First-principles data

crystal; case; functional; remark; ΔE_ads (negative means binding) [eV]
N2H4 adsorbed on amorphous SiO2 with 4.1 OH per nm²; coverage 0.69 per nm², intact; ωB97M-V//r²SCAN+rVV10; "the same calculation in r2SCAN+rVV10 missed its lab check; one small patch, and a learned potential made the glass; the surface is metastable, as it has a lower form"; -1.02